{"formula": "Ge(100)-(2×1), with one H on each dimer atom", "case": "reaction Ge-H* + SiH2Cl2 → Ge-Cl* + SiH3Cl (ligand's swap with surface hydrogen), 1.28 nm² cell", "xc": "transition-state theory on ωB97M-V//r²SCAN+rVV10 with a CCSD(T) cluster correction", "remark": "not checked against measurements", "log10 r (r in s⁻¹ per free site), from the gas phase at 1 Torr and 100 °C": -16.6, "log10 r (r in s⁻¹ per free site), from the gas phase at 1 Torr and 200 °C": -12.7, "log10 r (r in s⁻¹ per free site), from the gas phase at 1 Torr and 300 °C": -10.1, "log10 r (r in s⁻¹ per free site), from the gas phase at 1 Torr and 400 °C": -8.3, "log10 k (s⁻¹) for barrier crossing from the adsorbed state, 100 °C": -9.6, "log10 k (s⁻¹) for barrier crossing from the adsorbed state, 200 °C": -5.0}
{"formula": "OH-terminated SiO2(101) (α-cristobalite, single silanols, 4.9 OH nm⁻²)", "case": "etch step (*O)2(*S)SiF + H(g) → (*O)2SiHF + *S• (H• breaking the Si-S back bond, from the Si side; S in place of one of the site's O neighbours), 1.63 nm² cell", "xc": "transition-state theory on RPBE//r²SCAN+rVV10", "remark": "r2SCAN+rVV10 missed its lab check on barriers; a lower path may exist; semilocal DFT tends to lower or remove radicals' barriers", "log₁₀ of the barrier-crossing rate (s⁻¹ per free site) from the gas phase at 25 °C and 1 Torr": -5.5, "log₁₀ of the barrier-crossing rate (s⁻¹ per free site) from the gas phase at 250 °C and 1 Torr": -1.1, "log₁₀ of the barrier-crossing rate (s⁻¹ per free site) from the gas phase at 600 °C and 1 Torr": 1.1}